{"formula": "Ba4PuN5", "sg": "I4", "xc": "r2SCAN", "dNN(Pu–N) [Å]": 2.05, "dNN(Ba–N) [Å]": 2.72}
{"formula": "triclinic SnAsI5", "sg": "P-1, triclinic", "xc": "r²SCAN+rVV10", "heat of formation [eV per atom]": -0.33}
{"formula": "hexagonal Zn2Ag3Sc", "sg": "P63/mmc, hexagonal", "xc": "r2SCAN", "V/N [Å³ per atom]": 17.2}
{"formula": "AlCrW2O8", "sg": "P2/c", "xc": "HSE06", "maximum absolute local magnetic moment on Cr (atomic-sphere integration) [Bohr magnetons]": 2.47, "maximum absolute local magnetic moment on W (atomic-sphere integration) [Bohr magnetons]": 0.36}
{"formula": "orthorhombic In3Nb2Hf3", "sg": "Immm, orthorhombic", "xc": "r2SCAN", "V/N [Å³ per atom]": 20.6}
{"formula": "orthorhombic FrOH·H2O", "sg": "Cmc21, orthorhombic", "xc": "r2SCAN", "dNN(O–H) [Å]": 0.97, "dNN(Fr–O) [Å]": 3.18}
{"formula": "monoclinic C2H3AgN6O2", "sg": "P21/c, monoclinic", "xc": "r²SCAN+rVV10", "single-crystal elastic constant C11 [GPa]": 78.4, "single-crystal elastic constant C12 [GPa]": 32.3, "single-crystal elastic constant C13 [GPa]": 13.3, "single-crystal elastic constant C22 [GPa]": 94.4, "single-crystal elastic constant C23 [GPa]": 6.9, "single-crystal elastic constant C33 [GPa]": 35.2}
{"formula": "rhombohedral ordered Na0.5Li0.5SnBr3", "sg": "R3, rhombohedral", "xc": "r²SCAN+rVV10", "electron band mass [m_0]": 1.10}
{"formula": "monoclinic ZnLi2Na2TeO6", "sg": "C2, monoclinic", "xc": "r²SCAN shifted to the HSE06 gap", "refractive index n (λ → ∞)": 1.75, "electronic contribution to the dielectric constant": 3.08, "n at 589 nm": 1.78, "birefringence in the long-wavelength limit": 0.041, "birefringence Δn at 589 nm": 0.044, "Abbe number (νd)": 47}
{"formula": "hexagonal Pt2MgYP2", "sg": "P63/mmc, hexagonal", "xc": "r2SCAN", "unscreened free-electron (Drude) plasma energy [eV]": 4.93, "smallest principal Drude plasma energy ħω_p [eV]": 4.29, "position of the lowest plasmon resonance [eV]": 18.76, "plasmonic figure of merit −ε′/ε″ at 633 nm": 0.55, "solar absorptivity of the opaque material [%]": 42, "visible light transmittance of a 10 nm film [%]": 47}
{"formula": "monoclinic C5H6O4Zn", "sg": "P2/c, monoclinic", "xc": "r²SCAN+rVV10", "Zn 3d electron count per atom (filled states)": 9.9, "occupied Zn 3d band center relative to the valence band maximum [eV]": -3.83, "H 1s electron count per atom (filled states)": 0.7, "occupied H 1s band center relative to the valence band maximum [eV]": -3.95, "C 2p electron count per atom (filled states)": 2.5, "occupied C 2p band center relative to the valence band maximum [eV]": -4.22}
{"formula": "monoclinic Mn3O6H2", "sg": "C2/m, monoclinic", "xc": "r²SCAN+U", "largest spin magnetic moment in an atom-centered sphere [Bohr magnetons]": 3.30}
{"formula": "HfTi3Bi", "sg": "C2/m", "xc": "r2SCAN", "resistivity–mean free path product along the worst axis [×10⁻¹⁶ Ω m²]": 68.3}
{"formula": "orthorhombic PtMn3Ti4", "sg": "Pmmm, orthorhombic", "xc": "r2SCAN", "ε2^inter(0.5 eV)": 54, "ε2^inter(0.75 eV)": 40, "ε2^inter(1 eV)": 33, "ε2^inter(1.25 eV)": 35, "ε2^inter(1.5 eV)": 33, "ε2^inter(2 eV)": 24}
{"formula": "rhombohedral TaNa3SeS3", "sg": "R3m, rhombohedral", "xc": "r²SCAN+rVV10", "computed band gap Eg [eV]": 3.41}
{"formula": "Sc2CuGa2", "sg": "P4/mbm", "xc": "r2SCAN", "V/N [Å³ per atom]": 17.7}